First-principles data

melt-quenched amorphous 52.6GeO2-42.1ZnO-5.3Ga2O3 (mol%)
functional: DFT-r2SCAN
remark: a learned potential made the glass
static dielectric constant: 10.8

melt-quenched amorphous 87.6SiO2-9.3TiO2-3.1Al2O3 (mol%)
functional: a learned potential
density: 2.238 g/cm³
number density: 65.27 atoms/nm³
mean coordination of the cations: 4.024

melt-quenched amorphous Si0.89Al0.11O0.973N0.648
functional: r²SCAN with HSE06's shift
remark: a learned potential made the glass
calculated Tauc gap: 5.77 eV
refractive index at 633 nm: 1.712

melt-quenched amorphous 52In2O3·48Ga2O3
functional: r²SCAN with HSE06's shift
remark: a learned potential made the glass
refractive index at 633 nm: 2.012

melt-quenched amorphous 41.8Al2O3-58.2SrO (mol%)
functional: DFT-r2SCAN
remark: a learned potential made the glass
static dielectric constant: 10.3

melt-quenched amorphous 58HfO2-27SiO2-15TiO2 (mol%)
functional: r²SCAN with HSE06's shift
remark: a learned potential made the glass
calculated Tauc gap: 4.24 eV
refractive index at 633 nm: 1.954

amorphous Al51Si37P12 oxide
functional: r²SCAN+rVV10
remark: a learned potential made the glass
density: 2.610 g/cm³
Young's modulus: 91.1 GPa
mean coordination of the cations: 4.15
mean bond length: 1.695 Å
formation energy: -2.98 eV/atom

melt-quenched amorphous 80In2O3·20Ga2O3
functional: r²SCAN+rVV10
remark: a learned potential made the glass
density: 6.621 g/cm³
Young's modulus: 106 GPa
mean coordination of the cations: 5.45
mean bond length: 2.117 Å
formation energy: -1.82 eV/atom

melt-quenched amorphous Ge28Sn5Se67
functional: r²SCAN with HSE06's shift
remark: a learned potential made the glass
refractive index at 1550 nm: 2.449

melt-quenched amorphous 57.1PbO-25Bi2O3-17.9Ga2O3 (mol%)
functional: r²SCAN with HSE06's shift
remark: a learned potential made the glass
calculated Tauc gap: 3.06 eV
refractive index at 633 nm: 2.326

melt-quenched amorphous Si0.85Y0.09Al0.06O1.023N0.601
functional: DFT-r2SCAN
remark: a learned potential made the glass
static dielectric constant: 6.59

melt-quenched amorphous Si41B8C29N22 (density 2.530 g/cm³)
functional: r²SCAN with HSE06's shift
remark: a learned potential made the glass; this method failed a lab check: refractive index
refractive index at 633 nm: 2.534